First-principles data

At the RPBE//rev-vdW-DF2 level, cyclo[C(CHCH)CCCHCHCH](ads) + O(ads) → cyclo[C(CHC)CCCHCHCH](ads) + OH(ads) on Mo(321) (remark: not checked against measurements) shows a reaction energy (each species adsorbed separately) of 0.13 eV.

At the transition-state theory on rev-vdW-DF2//r2SCAN+rVV10 level, the reaction SiMe3(NMe2) → C5H14NSi* + H* (by C-H scission, on the surface's metal atoms; SiMe3(NMe2) = (dimethylamino)trimethylsilane) on Cu(100), with half a layer of Cl in fourfold hollows (c(2×2)) (1.01 nm² surface unit cell, gas-phase pressure of 10 Pa) (remark: this method missed its lab check on sticking probabilities; assumes that the H is carried off) shows a log10 of the net rate per site in s⁻¹, ignoring competing reactions (150 °C) of -12.5, a log10 of the net rate per site in s⁻¹, ignoring competing reactions (250 °C) of -10.4, a log10 of the net rate per site in s⁻¹, ignoring competing reactions (350 °C) of -8.9 and a log10 of the net rate per site in s⁻¹, ignoring competing reactions (450 °C) of -7.9.

At the HSE06 (relaxed in HSE06) level, V_O defect in amorphous InGaZnO$_4$ generated with a cooling rate of 3 K/ps (sample-averaged, E$_F$ = CBM, ½O$_2$ reference) (remark: a learned potential made the glass; not checked against measurements) shows a lowest formation energy plus long-range migration barrier (charge +2) of 3.85 eV.

According to PBEsol ΔSCF on r2SCAN geometries, the ($\mathrm{C_{O}}$ + $\mathrm{Sn_{Hf}}$) complex in m-hafnium(IV) oxide (charge -2, on the O site with 4 Hf at 2.14 to 2.25 Å, atom: Hf with 6 O at 2.08 to 2.27 Å and 1 C at 2.18 Å, 2.2 Å from the defect) (remark: such values missed their lab check, which had only other elements; the frozen core may make Hf's shifts 10 to 20% too large) has a core-level Hf 4f binding-energy shift (relative to the perfect crystal) of -1.25 eV.

According to r2SCAN on HSE06 geometries, $\mathrm{Fe_{Ti}}$ in anatase titanium(IV) oxide (charge +1, spin 3/2, about D2d symmetry, nucleus: Ti with 6 O at 1.88 to 2.01 Å, 3.04 Å from the atom with the most spin, mean of 4 alike) (remark: a lower, rearranged state exists) has a net spin on the atom (in its Voronoi cell) of 0.004 electrons.

At the TASK level, H interstitial near the amorphous Al$_2$O$_3$/amorphous In$_3$GaZn$_2$O$_8$ interface (amorphous Al$_2$O$_3$ layer, 0.5 Å away from interface 2, bonded to 1 oxygen when the charge is +1, and to 1 indium and 1 zinc when it is -1) (remark: one site in one model; one charge is only metastable; its depth differs with its charge; the same calculation in HSE06 missed its lab check) shows a transition level above valence band of amorphous In3GaZn2O8 (+1/0) of 4.95 eV and a transition level above valence band of amorphous In3GaZn2O8 (+1/-1) of 2.69 eV.

According to r2SCAN-D4/SMD//B3LYP-D4 with 12 explicit outer waters, the aqueous equilibrium [HfCl2(OH)4]²⁻ + Cl⁻ + H⁺ ⇌ [HfCl3(OH)3]²⁻ + H2O (remark: not checked against measurements, and ωB97M-V/SMD's mean absolute error on binding constants is 1.8 log units) has a log10 of the equilibrium constant at 25 °C of 1.5.

At the r2SCAN on r2SCAN+rVV10 geometries level, a C atom (bonded to O and Mo; C-O 1.14 Å, C-Mo 2.07 Å; one of 3 alike) of intact adsorbed Mo(CO)6 on pristine p(2×2)-reconstructed Si(100) with buckled dimers (adsorbate coverage of 0.85 per nm²) (remark: at best metastable, as a reacted form is lower; less sure, as electrons probably drifted into a level that the hole pulls down) shows a Bader charge of C (with the core hole, counting its charge) of 0.40 e and an adsorbate's gain of Bader electrons with the core hole (which overstates the charge transfer) of 0.25.

At the RPBE level, one Ir adatom on Ir(111) with substitutional Cr at x = 0.25 in the first atomic layer (remark: the same calculation in r2SCAN+rVV10 missed its lab check on metal adatoms; the added element's arrangement is assumed) shows an adsorption energy from the free atom (negative if bound) of -5.176 eV.

At the DD-PBE0 on HSE06 geometries level, the ($\mathrm{O_{N}}$ + $\mathrm{H_{i}}$) complex in sinoite (disilicon dinitride oxide) (charge -1, spin 1/2, about C1 symmetry, nucleus: O with 2 Si at 1.66 to 1.76 Å, 1.76 Å from the atom with the most spin) (remark: this charge is never the stable one) shows an isotropic ¹⁷O hyperfine coupling a of -94.4 MHz, an axial ¹⁷O hyperfine coupling b (A∥ = a + 2b) of -33.6 MHz, a quadrupole coupling eQVzz/h of ¹⁷O of 3.53 MHz and a net spin on the atom (in its Voronoi cell) of 0.192 electrons.

According to transition-state theory on optB88-vdW//r2SCAN+rVV10, the reaction [C2H3O2]* + HfI4 → I* + [C2H3O2]HfI3* at a full inhibitor layer of acetic acid (bound by AcOH → C2H3O2* + ½ H2; 7.6 per nm²) on bare Ru(0001) slab (1.57 nm² surface unit cell, gas-phase pressure of 10 Pa) (remark: not checked against measurements; a chelated product may be lower; a product has no bond to the surface, and might desorb; with estimated vibrations) has a log10 of the net rate per site in s⁻¹, ignoring competing reactions (150 °C) of -17.8, a log10 of the net rate per site in s⁻¹, ignoring competing reactions (250 °C) of -14.6 and a log10 of the net rate per site in s⁻¹, ignoring competing reactions (350 °C) of -12.4.

At the r2SCAN+rVV10 with HSE06 band edges level, $\mathrm{C_{Se}}$ in wurtzite cadmium(II) selenide (remark: such peaks were too low in GaN) shows an emission peak if radiative (electron capture at charge 0) of 0.47 eV.

According to rev-vdW-DF2, a layer of surface-bound NH$_3$ on (010)-oriented NiSi with nickel–silicon termination (unit cell with b < a < c) (supercell area of 1.16 nm²) (remark: not checked against measurements) has a mean adsorption energy per adsorbate (negative if bound) (0.9 per nm²) of -1.11 eV, a mean adsorption energy per adsorbate (negative if bound) (3.5 per nm²) of -0.93 eV, a mean adsorption energy per adsorbate (negative if bound) (5.2 per nm²) of -0.72 eV and a mean adsorption energy per adsorbate (negative if bound) (6.9 per nm²) of -0.60 eV.

At the transition-state theory on rev-vdW-DF2 with r2SCAN+rVV10's prefactor level, a single Rh adatom on bare GaAs(110) (remark: the same calculation in r2SCAN+rVV10 missed its lab check on barriers; it lies within the top layers, so is no ordinary adatom) shows a rate per path of hopping in the second easiest direction (25 °C) of 3.2e-18 s⁻¹, a rate per path of hopping in the second easiest direction (100 °C) of 3.1e-12 s⁻¹, a rate per path of hopping in the second easiest direction (250 °C) of 2e-05 s⁻¹ and a rate per path of hopping in the second easiest direction (400 °C) of 0.12 s⁻¹.

According to HSE06 on r2SCAN geometries, a Ga atom (bonded to 4 O; 3.33 Å from the defect) at an O vacancy holding one H (charge -1; as H on metal; the missing O was bonded to 3 Ga; nearest metals Ga at 1.8 Å, Ga at 2.2 Å, Ga at 2.4 Å, Ga at 2.8 Å and Zn at 3.2 Å) in amorphous In-Ga-Zn oxide (In:Ga:Zn = 1:4:1) (remark: such values missed their lab check; a learned potential made the glass; it may ionize in a larger cell; metals trap two of the electrons, and in HSE06 such forms are almost never as stable as charge +1) has a quadrupole coupling C_Q of ⁷¹Ga of -25.0 MHz.

According to HSE, wurtzite-type GaN substituted with magnesium on 12.5% of the cation sites and compensating nitrogen vacancies on 4.17% of the nitrogen sites (zero external stress, random alloy modelled by one Ga$_{42}$Mg$_6$N$_{46}$ SQS, no domain walls) (remark: not checked against measurements) has an elastic constant C11 of 305 GPa, an elastic constant C12 of 119 GPa, an elastic constant C13 of 93 GPa, an elastic constant C33 of 321 GPa and an elastic constant C44 of 83 GPa.

At the transition-state theory on optB88-vdW//r2SCAN+rVV10 level, MoO2Cl2 adsorbed on a full inhibitor layer of benzenethiol (bound by PhSH → C6H5S* + ½ H2; 2.8 per nm²) on clean TiN(100) surface (surface cell area 1.78 nm²) (remark: not checked against measurements; with estimated vibrations) shows a Arrhenius activation energy of molecular desorption (400 °C) of 1.29 eV, a log10 of the rate constant of molecular desorption in s⁻¹ (250 °C) of 6.7, a log10 of the rate constant of molecular desorption in s⁻¹ (400 °C) of 9.5 and a log10 of the rate constant of molecular desorption in s⁻¹ (550 °C) of 11.2.

According to transition-state theory on rev-vdW-DF2//r2SCAN+rVV10, the reaction O-H* + SiH4 → O-SiH3* + H2 (first ligand exchange) on low-cristobalite SiO$_2$(101) with 4.9 single silanol groups per square nanometre (1.63 nm² supercell) (remark: r2SCAN+rVV10 missed its lab check on barriers) has a log10 of the rate constant of crossing the barrier in s⁻¹ (from the adsorbed state, 300 °C) of -2.2.

At the RPBE level, Os lattice-matched in-plane to an Rh(100) substrate (remark: the same calculation in r2SCAN+rVV10 missed its lab check on wetting) shows an energy per atom to add monolayer 1 from the unstrained bulk metal (negative if it wets) of 0.80 eV, an energy per atom to add monolayer 2 from the unstrained bulk metal of 0.01 eV, an energy per atom to add monolayer 3 from the unstrained bulk metal of 0.19 eV, a change in surface energy from the first monolayer, against the bulk metal of 1.73 J/m², a binding energy per atom of the first monolayer against free atoms (positive if bound) of 6.79 eV and an energy per atom to bury the first monolayer under the substrate's top layer of -0.83 eV.

At the r2SCAN ΔSCF on r2SCAN+rVV10 geometries level, a C atom (in C2H5Zn; bonded to 2 H, C and Zn) of reacted ZnEt2 (split into C2H5Zn (on Co and Si) and C2H5 (on Si)) on bare CoSi2(111), ending in a Si-Co-Si trilayer (coverage 0.91 per nm²) (remark: its lab check passed, but had no case like this; other products may be lower) shows a core-level C 1s binding energy (from the Fermi level, calibrated to one measured line) of 282.50 eV.

At the r²SCAN level, W on C's site in C [Fd-3m] (in its lowest form at each charge) shows a lowest principal value of the elastic dipole (positive if it expands the crystal) (charge +1, Fermi level at the valence band top) of 39.4 eV, a middle principal value of the elastic dipole (positive if it expands the crystal) (charge +1, Fermi level at the valence band top) of 39.4 eV and a highest principal value of the elastic dipole (positive if it expands the crystal) (charge +1, Fermi level at the valence band top) of 50.6 eV.

According to ωB97M-V//ωB97X-D3(BJ), gaseous V(vinyl)Cl3⁺ (rearranged, cation of: trichloro(vinyl)vanadium) has a ground-state spin multiplicity of 3.

According to r2SCAN+rVV10, CF2 adsorbed on GaN(0001), with NH2 on three in four of the top Ga atoms and NH3 on the rest (coverage 0.95 per nm², intact) (remark: the slab has an unscreened polarization field; at best metastable, as a reacted form is lower in r2SCAN+rVV10) has a net Bader charge on the adsorbate of -0.36 e and a vacuum level shift on adsorption of 0.95 eV.

According to PBEsol ΔSCF on r2SCAN+rVV10 geometries, a C atom (bonded to H and 2 C) of intact adsorbed RuCp2 on W(110) (clean surface) (adsorbate coverage of 0.88 per nm²) (remark: not checked against measurements; partly dissociated, with a bond stretched by over 18%) has a core-level C 1s binding-energy shift (relative to C bonded to H, 2 C and Ru in gaseous RuCp2, after adding the adsorbate-free surface's work function) of -0.94 eV.

According to DLPNO-CCSD(T)/CBS//B3LYP-D4 plus ωB97M-V/SMD solvation with no outer waters, the aqueous-phase ligand exchange [Zn(H$_2$O)$_6$]²⁺ + CH$_2$N$_5$⁻ → [Zn(CH$_2$N$_5$)(H$_2$O)$_5$]⁺ + H$_2$O (ligand, in any protonation state: 5-aminotetrazolate) (remark: the same calculation in ωB97M-V/SMD missed its lab check; the method's mean absolute error on like measurements is 9.5 log units) has a log10 of the binding constant at 25 °C of 4.4.

According to r2SCAN with HSE06 band edges, Ba on Ge's site in zinc-blende GeSi [F-43m] (remark: a further charge may be stable; a charge may not be stable) has a lowest stable charge of -2 e.

According to GGA-PBEsol, a (111) superlattice of perovskite SrTiO3 and SrSnO3 (1 and 1 cation planes in turn, stress-free, space group P21/c, pseudocubic axes a ≤ b ≤ c, single domain at 0 K and fixed strain) (remark: the same calculation in r2SCAN+rVV10 missed its lab check; omits the quantum motion that keeps real SrTiO3 non-polar) has a lowest principal static permittivity of 27.6, a middle principal static permittivity of 31.4 and a highest principal static permittivity of 35.4.

According to r2SCAN-D4//PBE0-D3(BJ), the gas-phase reaction GaH2Et → GaH2 + Et (remark: not checked against measurements) has a bond dissociation enthalpy at 298 K of 270.1 kJ/mol.

At the scalar-relativistic LDA level, a single gas-phase pair of neutral Te and Os atoms (lowest-lying state found, measured from the free-atom dissociation limit) (remark: not checked against measurements) shows an interaction energy (0.9 Å apart) of 485.6 eV, an interaction energy (1 Å apart) of 306.9 eV and an interaction energy (1.1 Å apart) of 196.2 eV.

According to CCSD(T)//ωB97X-D3(BJ), dissociative electron capture by gaseous SiCl$_3$(OH) to give SiCl$_2$(OH)⁻ and atomic chlorine (remark: not checked against measurements) has a thermochemical threshold energy at 0 K of 2.24 eV.

According to transition-state theory on ωB97M-V//r2SCAN+rVV10, the reaction [C11H19O2]* + Ru(tmm)(CO)3 → [C11H19O2]Ru(tmm)(CO)2* + CO (Ru(tmm)(CO)3 = tricarbonyl(trimethylenemethane)ruthenium) at a full inhibitor layer of 2,2,6,6-tetramethyl-3,5-heptanedione (enol) (bound by Hthd + NH2* → C11H19O2* + NH3; 1.7 per nm²), less one molecule per cell, on amorphous Si3N4 with 4.3 NH2 and 4.3 NH per nm² (1.16 nm² cell, gas at 10 Pa) (remark: not checked against measurements; an unconfirmed saddle; its edge-sharing tetrahedra may be unusually reactive; one patch of a glass that a learned potential made; the reference layer relaxed to a lower form; the slab has a lower form; with estimated vibrations) has a log10 of the rate constant of the reaction from the adsorbed state in s⁻¹ (250 °C) of -7.4.

At the scalar-relativistic r2SCAN level, a single gas-phase pair of neutral Ag and Hf atoms (lowest-energy electronic solution found, head-on encounter, energy as E$_{CM}$) (remark: not checked against measurements; lacks spin-orbit coupling, which matters here) shows a distance of closest approach (at 1 eV) of 2.035 Å, a distance of closest approach (at 3 eV) of 1.907 Å, a distance of closest approach (at 10 eV) of 1.689 Å, a distance of closest approach (at 30 eV) of 1.453 Å and a distance of closest approach (at 100 eV) of 1.186 Å.